Formula, Space group, System, Method, Remark, Surface formation energy [J/m²]
Ba2Bi2O2Te3, C2/m, "(010) surface, 4.3 Å film", r2SCAN+D3(BJ), -, 0.48
Na₃Tl₂Br₅(1 0 0) surface, "C2/m, #12", 12.6 Å thick layer, PET-MAD-S 1.6 (machine-learned potential), -, 0.22
Cu₂HgSiSeTe₃(0 1 0) surface, "Cm, #8", 4.3 Å thick layer, PBEsol, "doubtful: the cells may differ in a second way, such as a distortion that only some of them made, so their differences needn't come from the stated change", 0.37
LaCoC(0 1 0) surface, "P2₁/c, #14", 6.2 Å thick layer, r2SCAN+rVV10, -, 1.59
RuRhPt₂Al₄(1 1 0) surface, "P4mm, #99", 10.9 Å thick layer, PET-MAD-S 1.6 (machine-learned potential), -, 1.65
CuNbO₃(0 1 0) surface, "P1̄, #2", 9.0 Å thick layer, r2SCAN, -, 0.72
Sr₂Zn₃As₂O₂(1 0 0) surface, "I4/mmm, #139", 8.1 Å thick layer, r2SCAN, -, 0.95
Cd₃S₂Te(101̄0) surface, "P6₃mc, #186", 11.1 Å thick layer, Stillinger-Weber (force field), -, 0.61
InSn2Te3, P-3m1, "(11-20) surface, 6.6 Å film", LDA, doubtful: it includes the strain energy of another functional's geometry, 0.47
CaIrGaSn, Cmc21, "(010) surface, 10.5 Å film", PET-OMAD-S (machine-learned potential), -, 0.66
Y2Zr2N3, C2/m, "(001) surface, 11.1 Å film", PBEsol, -, 1.87
Al₅P₂As₂Sb(0 1 0) surface, "Cm, #8", 6.0 Å thick layer, HSE06, -, 0.85
Hf2ZrVN4, R3m, "(11-20) surface, 4.7 Å film", PBEsol, -, 2.83
PdAuIn₂(1 1 0) surface, "Fm3̄m, #225", 11.7 Å thick layer, TM, doubtful: it includes the strain energy of another functional's geometry, 0.92
Ir₈Ni(1 0 0) surface, "I4/mmm, #139", 8.1 Å thick layer, SevenNet-0 (machine-learned potential), -, 3.00
V3WAl2C2, P3m1, "(11-20) surface, 5.8 Å film", PET-OMAD-S (machine-learned potential), -, 2.97
Nb₂PtAl₃(101̄0) surface, "P6₃/mmc, #194", 4.5 Å thick layer, r2SCAN, -, 2.16
paramontroseite VO₂(1 0 0) surface, -, 18.5 Å thick layer, SevenNet-0 (machine-learned potential), -, 0.56
Cu₂SiSeTe₂(0 1 0) surface, "Cmc2₁, #36", 3.5 Å thick layer, r2SCAN, -, 0.26
Y₃CuO₆(1 1 0) surface, "P1̄, #2", 8.6 Å thick layer, HSE06, -, 1.13
CsCl-type LaTl(1 1 0) surface, "Pm3̄m, #221", 11.1 Å thick layer, r2SCAN+SOC, doubtful: it includes the strain energy of another functional's geometry, 0.79
Rh₂In₃(0001) surface, "P3̄m1, #164", 5.5 Å thick layer, LDA, doubtful: it includes the strain energy of another functional's geometry, 1.20
CoGe₂(1 0 0) surface, "C2/m, #12", 7.2 Å thick layer, PBEsol, -, 1.25
K3WS4, I-43m, "(001) surface, 11.4 Å film", r2SCAN, -, 0.26